DFT results

Formula, Case, Functional, Remark, Result
O(2×2)/Ru(0001) surface with hcp-site O at 1/4 ML coverage, "Br atom (bonded to Hf) of intact adsorbed HfBr4, adsorbate coverage of 0.99 per nm²", r²SCAN ΔSCF on r²SCAN+rVV10 geometries, "its lab check passed, but had no case like this; partly dissociated, with a bond stretched by over 18%; a bond of the surface opens", "core-level Br 3d5/2 binding energy (from the Fermi level, calibrated to one measured line) 68.75 eV"
α-cristobalite SiO₂ (101) with silanol number αOH = 4.9 nm⁻² (single silanols), "Br atom (bonded to B; accepting an H bond from O; one of 3 alike) of intact adsorbed BBr3, adsorbate coverage of 0.61 per nm²", r²SCAN ΔSCF on r²SCAN+rVV10 geometries, "its lab check passed, but had no case like this", "core-level Br 3d5/2 binding energy (from the vacuum level of the adsorbate-free surface, calibrated to one measured line) 75.03 eV"
pristine Co(0001), "Br atom (bonded to 3 Co of the surface) of reacted HBr (split into Br (on Co) and H (on Co)), adsorbate coverage of 1.19 per nm²", RPBE ΔSCF on r²SCAN+rVV10 geometries, other products may be lower, "core-level Br 3d5/2 binding energy (from the Fermi level, calibrated to one measured line) 69.12 eV"
"Si(100)-p(2×2) (clean, buckled dimers)", "Br atom (bonded to Si of the surface) of reacted SiBr4 (split into Br3Si (on Si) and Br (on Si)), adsorbate coverage of 0.85 per nm²", PBEsol ΔSCF on r²SCAN+rVV10 geometries, "its lab check passed, but had no case like this; other products may be lower", "core-level Br 3d5/2 binding energy (from the vacuum level of the adsorbate-free surface, calibrated to one measured line) 74.12 eV"
clean (100)-oriented MgO surface, "Br atom (bonded to Mg of the surface; accepting an H bond from O) of reacted HBr (split into Br (on Mg) and H (on O)), adsorbate coverage of 0.71 per nm²", HSE06 ΔSCF on r²SCAN+rVV10 geometries, "its lab check passed, but had no case like this; other products may be lower", "core-level Br 3d5/2 binding energy (from the vacuum level of the adsorbate-free surface, calibrated to one measured line) 72.32 eV"
"Ir(111), with a quarter layer of O in fcc hollows (2×2)", "Br atom (bonded to Ir of the surface; one of 2 alike) of reacted Br2 (split into 2 × Br (on Ir)), coverage 0.98 per nm²", PBEsol ΔSCF on r²SCAN+rVV10 geometries, other products may be lower, "core-level Br 3d5/2 binding energy (from the Fermi level, calibrated to one measured line) 67.50 eV"
hydroxylated (1̄11) surface of monoclinic HfO₂ with 2.3 terminal and 2.3 bridging OH groups per nm², "Br atom (bonded to Hf, and to Hf of the surface; one of 3 alike) of intact adsorbed HfBr4, adsorbate coverage of 0.76 per nm²", r²SCAN ΔSCF on r²SCAN+rVV10 geometries, "its lab check passed, but had no case like this; at best metastable, as a reacted form is lower; a bond of the surface opens", "core-level Br 3d5/2 binding energy (from the vacuum level of the adsorbate-free surface, calibrated to one measured line) 73.92 eV"
bare (0001) β-Si₃N₄, "Br atom (bonded to Si of the surface) of reacted HBr (split into Br (on Si) and H (on N)), adsorbate coverage of 0.67 per nm²", PBEsol ΔSCF on r²SCAN+rVV10 geometries, "its lab check passed, but had no case like this; the surface is metastable, as it has a lower form; other products may be lower", "core-level Br 3d5/2 binding energy (from the vacuum level of the adsorbate-free surface, calibrated to one measured line) 75.05 eV"
clean (001)-oriented C54 TiSi₂ surface, "Br atom (bonded to Ti of the surface) of reacted HBr (split into Br (on Ti) and H (on Si and Ti)), adsorbate coverage of 0.64 per nm²", RPBE ΔSCF on r²SCAN+rVV10 geometries, "its lab check passed, but had no case like this; the thin slab distorts; the surface is metastable, as it has a lower form; other products may be lower", "core-level Br 3d5/2 binding energy (from the Fermi level, calibrated to one measured line) 68.56 eV"
pristine Cu(111), "Br atom (bonded to 3 Cu of the surface) of reacted BrF3 (split into Br (on Cu) and 3 × F (on Cu)), adsorbate coverage of 1.14 per nm²", r²SCAN ΔSCF on r²SCAN+rVV10 geometries, "its lab check passed, but had no case like this; other products may be lower", "core-level Br 3d5/2 binding energy (from the Fermi level, calibrated to one measured line) 68.66 eV"
amorphous Al₂O₃ with a surface OH density of 7.2 nm⁻², "Br atom (no bond to the surface; accepting 3 H bonds from O) of reacted HBr (split into Br (with no bond to the surface) and H (on O)), adsorbate coverage of 0.90 per nm²", HSE06 ΔSCF on r²SCAN+rVV10 geometries, "its lab check passed, but had no case like this; one small patch, and a learned potential made the glass; the surface is metastable, as it has a lower form; other products may be lower", "core-level Br 3d5/2 binding energy (from the vacuum level of the adsorbate-free surface, calibrated to one measured line) 73.47 eV"
bare amorphous InGaZnO4, "Br atom (bonded to 2 Zn of the surface) of reacted HBr (split into Br (on Zn) and H (on O)), coverage 0.86 per nm²", HSE06 ΔSCF on r²SCAN+rVV10 geometries, "its lab check passed, but had no case like this; one small patch, and a learned potential made the glass; other products may be lower", "core-level Br 3d5/2 binding energy (from the vacuum level of the adsorbate-free surface, calibrated to one measured line) 74.96 eV"
gaseous silicon tetrabromide (SiBr4), "Br atom (bonded to Si; one of 4 alike), isolated-molecule calculation", PBEsol ΔSCF on r²SCAN+rVV10 geometries, -, "core-level Br 3d5/2 binding energy (from the vacuum level, calibrated to one measured line) 76.52 eV; core-level Br 3d5/2 binding-energy shift (relative to Br bonded to H in gaseous HBr) -0.84 eV"
"CoSi₂(111) (bare, Si-Co-Si termination)", "Br atom (bonded to Si and Co of the surface) of reacted HBr (split into Br (on Co and Si) and H (on Co)), adsorbate coverage of 0.91 per nm²", PBEsol ΔSCF on r²SCAN+rVV10 geometries, "its lab check passed, but had no case like this; other products may be lower", "core-level Br 3d5/2 binding energy (from the Fermi level, calibrated to one measured line) 69.05 eV"
gaseous dibromosilane (SiH2Br2), "Br atom (bonded to Si; one of 2 alike), isolated molecule", RPBE ΔSCF on r²SCAN+rVV10 geometries, -, "core-level Br 3d5/2 binding energy (from the vacuum level, calibrated to one measured line) 76.41 eV; core-level Br 3d5/2 binding-energy shift (relative to Br bonded to H in gaseous HBr) -0.95 eV"
bare RuAl(110), "Br atom (in Br3Ti; bonded to Ti, and to Ru of the surface; one of 3 alike) of reacted TiBr4 (split into Br3Ti (on Al and Ru) and Br (on Ru)), coverage 1.00 per nm²", RPBE ΔSCF on r²SCAN+rVV10 geometries, "its lab check passed, but had no case like this; other products may be lower", "core-level Br 3d5/2 binding energy (from the Fermi level, calibrated to one measured line) 69.18 eV"